SiOCH model surface of methylated a-SiO2 (2.8 Si-CH3/nm², 1.4 OH/nm²), trichloro(propyl)silane adsorbed, in-plane cell area 1.45 nm² by transition-state theory on r²SCAN+rVV10 (remark: not checked against measurements; one patch of a glass that a learned potential made; the slab may have a lower form) → Arrhenius activation energy of molecular desorption (250 °C) 0.53 eV, log10 of the prefactor of molecular desorption in s⁻¹ (250 °C) 17.4, log10 of the rate constant of molecular desorption in s⁻¹ (150 °C) 11.1, log10 of the rate constant of molecular desorption in s⁻¹ (250 °C) 12.3, log10 of the rate constant of molecular desorption in s⁻¹ (350 °C) 13.1